DFT results

ZrBr2Cl2 [P2], 2 + 2 superlattice
functional: LDA
volume: 28 Å³/atom